Formula, System, Method, Remark, Result
Al substituting for Cu at the metastable form of the coincidence interface of Al-terminated θ-CuAl2(001) with Ta-terminated WC-type TaN(0001), "one antisite atom per 1.08 nm², 3:15 coincidence of surface cells, 15° rotation, TaN strained by 0.1% and -3.7%", PBEsol, "the same calculation in r2SCAN missed its lab check; an idealized interface, with no sites tried inside the TaN; the clean interface may be only metastable; the fracture surfaces are metastable; a lower, rearranged form on a fracture surface isn't counted; the conductor would break within itself first", Rice–Wang change in the work of separation per antisite atom on the CuAl₂ fracture surface (negative if embrittling) 0.45 eV
Al_Sc substitutional defect at the Al₃Sc(111)/Ti(0001) coincidence-lattice interface, "1 antisite per 0.87 nm², 1:4 surface-cell coincidence, twist 0°, Ti strain -1.6% and -1.6%", r²SCAN, "this method missed its lab check; an idealized interface, with no sites tried inside the Ti; the conductor would break within itself first", "Rice–Wang ΔW_sep per antisite atom, antisite on the Ti fracture surface, negative means embrittling 1.48 eV; change in the work of separation per area (antisite atom on the Ti fracture surface) 0.27 J/m²"
Si-for-Co substitution at the CSL interface of B20 CoSi(001) and TiN(111) (Ti-terminated), "one antisite atom per 1.15 nm², 6:15 coincidence of surface cells, 0° rotation, TiN strained by 1.5% and -2.4%", PBEsol, "the same calculation in r2SCAN missed its lab check; an idealized interface, with no sites tried inside the TiN; the interface was relaxed in a higher electronic state; the conductor would break within itself first", Rice–Wang change in the work of separation per antisite atom on the CoSi fracture surface (negative if embrittling) -0.60 eV
Si substituting for Co at the coincidence interface of B20 CoSi(001) with bcc Ta(110), "1 antisite per 1.15 nm², 6:15 surface-cell coincidence, twist 1°, Ta strain 2.7% and -3.2%", r²SCAN, "this method missed its lab check; an idealized interface, with no sites tried inside the Ta; the host has moments that may be an artifact; the interface was relaxed in a higher electronic state; the conductor would break within itself first", Rice–Wang change in the work of separation per antisite atom on the CoSi fracture surface (negative if embrittling) -0.13 eV; ΔW_sep per area (antisite on the CoSi fracture surface) -0.02 J m⁻²